According to PBE0-D3(BJ)/SMD//B3LYP-D4, the aqueous cleavage of the In-N bond of In(OH)2(H2O)-NHIn(OH)2(H2O) (a cluster model of InN) by HF2⁻ (3 further explicit waters, etchant at 1 mol/L, a path on which the metal first binds the new group) (remark: this method missed its lab check; includes the metal's uptake of water; the metal may hold too few waters; forms with a further bridge, which can be much lower, were left out) has a G(reactant complex) − G(separated reactants) at 25 °C of -33.5 kJ/mol, a Gibbs energy of the In–F bond-forming transition state (TS2) at 25 °C measured from the reactants at infinite separation of -22.9 kJ/mol and a relative Gibbs energy of TS3 (In-N scission, 25 °C, separated reactants = 0) of 9.5 kJ/mol.
According to LC-ωPBE-D3(BJ)/SMD//B3LYP-D4, the aqueous oxidation of the Zn-Se bond of Zn(OH)(H2O)2-SeH (a cluster model of ZnSe) by Br2 (3 further explicit waters, etchant at 1 mol/L, multistep oxidation) (remark: this method missed its lab check; includes the metal's uptake of water; the metal may hold too few waters) has a G(reactant complex) − G(separated reactants) at 25 °C of 4.6 kJ/mol, a first transition-state free energy referenced to the reactants at infinite separation (selenium–bromine bond formation, 25 °C) of 8.4 kJ/mol, a free energy of the intermediate with respect to the isolated reactants at 25 °C (bond unbroken, no new group on the metal center except water) of -44.5 kJ/mol and a ΔG of the product complex vs. separated reactants (25 °C) of -122.5 kJ/mol.
According to r²SCAN-D4/SMD//B3LYP-D4, the aqueous cleavage of the Si-N bond of SiF3-NHCH3 (a cluster model of SiCN) by OH⁻ (3 further explicit waters, etchant at 1 mol/L, associative path) (remark: this method missed its lab check) has a G(reactant complex) − G(separated reactants) at 25 °C of 31.8 kJ/mol, a first transition-state free energy referenced to the reactants at infinite separation (silicon–oxygen bond formation, 25 °C) of 33.4 kJ/mol, a Gibbs free energy of the first intermediate (adduct) relative to the separated reactants at 25 °C of 4.4 kJ/mol, a Gibbs energy ΔG of the 2nd intermediate (addition complex) relative to the infinitely separated reactants at 25 °C of -65.9 kJ/mol, a ΔG‡ of TS3 (step with 3 H transfers) with respect to the separated reactants at 25 °C of -39.7 kJ/mol and a G_rel of the 3rd intermediate (adduct, T = 25 °C, zero at isolated reactants) of -76.8 kJ/mol.
According to LC-ωPBE-D3(BJ)/SMD//B3LYP-D4, the aqueous cleavage of the Si-O bond of Si(CH3)2-O in the ring Si(CH3)2O(SiH2O)3 (a cluster model of a low-k organosilicate) by water (3 additional explicit water molecules, pure water, direct pathway without an adduct) (remark: this method missed its lab check) has a G(reactant complex) − G(separated reactants) at 25 °C of 24.9 kJ/mol, an activation free energy with respect to the isolated reactants at 25 °C (Si–O scission with new Si–O bond formation and 4 H transfers) of 128.5 kJ/mol and a ΔG of the product complex vs. separated reactants (25 °C) of 31.1 kJ/mol.